DFT results

| formula | method | valence offset (film less substrate) [eV] | conduction offset (film less substrate) [eV] |
|---|---|---|---|
| R-3m ScAlCO(01-12) on I4/mmm Ba2HfS4(001) | r2SCAN+rVV10 with HSE06 band edges | 2.05 | 1.59 |
| Pm-3m Ca3BiN(110) on P63mc CdSe(11-20) | r2SCAN+rVV10 with HSE06 band edges | 1.87 | 1.12 |